Computed values

DFT-r2SCAN gives the 11 non-hydroxyl O atoms (those within 4 Å of the defect) at interstitial H (charge +1; as a hydroxyl; nearest metals Ga at 2.5 Å, Ga at 2.5 Å, Zn at 2.6 Å, In at 2.9 Å and In at 3.2 Å) in low-density amorphous InGaZnO4 (4.75 g/cm³) (remark: not checked against measurements; a learned potential made the glass; the structure isn't a minimum in HSE06; without the cell's charged background, about 0.2 eV higher per unit of positive charge) an average defect-induced change in the initial-state O 1s binding energy of the same atoms of 0.21 eV.

DFT-r2SCAN predicts that the 13 non-hydroxyl O atoms (those within 4 Å of the defect) at interstitial H (charge +1; as a hydroxyl; nearest metals Zn at 2.2 Å, Zn at 2.4 Å, Ga at 2.4 Å, Zn at 2.5 Å and Zn at 2.5 Å) in amorphous In-Ga-Zn-O (In:Ga:Zn = 1:3:2) (remark: not checked against measurements; a learned potential made the glass; without the cell's charged background, about 0.2 eV higher per unit of positive charge) has an average defect-induced change in the initial-state O 1s binding energy of the same atoms of 0.12 eV.

DFT-r2SCAN gives the 12 O atoms (those within 4 Å of the defect) at an O vacancy (charge +2; the missing O was bonded to 2 In and 2 Zn; nearest metals In at 1.6 Å, Zn at 2.8 Å, In at 2.8 Å, Zn at 3.2 Å and Zn at 3.2 Å) in amorphous In-Zn oxide (In:Zn = 1:3) (remark: not checked against measurements; a learned potential made the glass; includes a lasting rearrangement of the glass; without the cell's charged background, about 0.2 eV higher per unit of positive charge) an average defect-induced change in the initial-state O 1s binding energy of the same atoms of 0.21 eV.

DFT-r2SCAN gives the 96 O atoms in amorphous In-Ga-Zn-O (In:Ga:Zn = 4:2:3) (quenched, defect-free, sample ID 1) (remark: not checked against measurements; a learned potential made the glass) an average initial-state O 1s binding energy shift of the 12 atoms bonded to 2 In and 1 Ga, relative to the average over all O atoms of -0.07 eV, an average initial-state O 1s binding energy shift of the 3 atoms bonded to 2 In and 2 Ga, relative to the average over all O atoms of 0.27 eV, an average initial-state O 1s binding energy shift of the 5 atoms coordinated by 2 In, 1 Ga and 1 Zn relative to the overall O average of 0.03 eV, an average initial-state O 1s binding energy shift of the 3 atoms bonded to 2 In and 1 Zn, relative to the average over all O atoms of -0.08 eV, an average initial-state O 1s binding energy shift of the 10 atoms bonded to 2 In and 2 Zn, relative to the average over all O atoms of -0.10 eV and an average initial-state O 1s binding energy shift of the 4 atoms coordinated by 3 In, relative to the average over all O atoms of -0.25 eV.